At the SevenNet-l3i5 (machine-learned potential) level, Te_{Se} (site 2 of 7) in TiPt3SSe7 (#6) (1/14 substitution) (remark: doubtful: it includes the strain energy of another functional's geometry) shows a ΔE_sub of 0.12 eV.